Ti2WSi2 [P4/mbm] | r2SCAN+SOC | V/N 15 Å^3/atom
Sr2ZnSi2O7 [P-421m], In substituting for Zn, 1 in 4 | PET-OMat-S (machine-learned potential) | substitution energy 1.3 eV
Ba2UZnO6 [Fm-3m], neutral O vacancy, 40-atom cell, from the pure elements | r²SCAN (remark: doubtful: the cell isn't fully relaxed) | E_f 4.4 eV
Al1 Pd1 [P213, cubic], ruthenium-on-palladium substitution (RuPd), 1 out of 16 | r²SCAN | cell parameter a 4.862 Å | mean distance between the dopant and its 13 nearest neighbours 2.768 Å | ΔV_atom/V_atom -0.186 %
Mo2Se3Te [C2/m], sheet, 1 layer | r2SCAN+D3(BJ) (remark: doubtful) | ionization energy 5.6 eV
Al3 Co5 Si6 Zn1 [C2/m, monoclinic], two dopants in close proximity | r²SCAN | closest separation of the Zn atom pair 2.682 Å
MgZnSe2 [Pmc21] | PBEsol | formation energy from the elements -0.9 eV/atom
F9 Ga1 Sc2 [P-3m1, trigonal] | HSE06 (remark: doubtful) | harmonic average of the effective mass of holes over crystal directions 3.059 mₑ
cubic calcium metasilicate perovskite, vanadium-on-silicon substitution, 1 out of 8 | HSE06 (remark: doubtful: it includes the strain energy of another functional's geometry) | substitution energy 0.3 eV
Au1 Co3 N1 [Pm-3m, cubic] | PBEsol | density of states N(E) averaged over approximately EF ± 0.4 eV 1.071 states/eV per atom | DOS spin polarization near EF -65.85 % | maximum local spin moment 1.365 μB | magnetocrystalline anisotropy energy (positive for an easy axis) 0.000 meV/atom | magnetocrystalline anisotropy energy per unit volume (positive values favor an easy axis) 0.000 MJ/m³ | local orbital moment on the most magnetic species 0.027 μB
Ba3 P4 Zn2 [C2/m, monoclinic] | PET-OMAD-S (machine-learned potential) | K0 46 GPa
Co3 Fe2 Ni4 (001) [C2/m, monoclinic], film thickness 10.5 Å | HISS | calculated band gap 0.0 eV
Cs2 F4 O2 Os1 [C2/m, monoclinic], neutral vacancy on the oxygen sublattice (VO), periodic cell with 36 atoms | HSE06 (remark: doubtful) | calculated largest gap near EF 1.479 eV
Mn2GeO4, (010) film, about 14 Å thick, with Co for the outermost Mn | PBEsol | total magnetic moment per atom 1.2 μB per atom
Y5Ru4Ga [P4/mmm], neutral Y vacancy (8-fold site), 40-atom cell | r²SCAN | average outward displacement of the defect's nearest neighbors 0.001 Å | maximum atomic displacement in the host lattice 0.244 Å
Mg6 Sr2 Zn3 [P31m, trigonal], neutral vacancy on the magnesium sublattice (VMg) (8-fold site), periodic cell with 33 atoms | HISS | density of states N(E) averaged over approximately EF ± 0.4 eV 0.511 states/eV per atom